Calculated properties

calcite-type AlBO₃ (R3̄c, #167) was studied in HSE, where its strongest Raman line above 50 cm⁻¹ in HSE06 equals 947 cm⁻¹, its scattering efficiency of the strongest Raman line above 50 cm⁻¹ in HSE06 equals 13.4 10⁻⁹ per cm and steradian, its scattering efficiency of all the Raman lines above 50 cm⁻¹, longitudinal ones aside, in HSE06 equals 16.1 10⁻⁹ per cm and steradian, its share of the strongest Raman line in the spectrum's area, in HSE06 equals 83 % and its highest vibration at Γ, without the longitudinal shift, in HSE06 equals 1285 cm⁻¹. Within HSE, Mo₂Zn₃O₉ (P2₁/m, #11) is found to have a strongest Raman line above 50 cm⁻¹ in HSE06 of 1001 cm⁻¹, a scattering efficiency of the strongest Raman line above 50 cm⁻¹ in HSE06 of 165.3 10⁻⁹ per cm and steradian, a scattering efficiency of all the Raman lines above 50 cm⁻¹, longitudinal ones aside, in HSE06 of 528.5 10⁻⁹ per cm and steradian, a share of the strongest Raman line in the spectrum's area, in HSE06 of 31 % and a highest vibration at Γ, without the longitudinal shift, in HSE06 of 1010 cm⁻¹.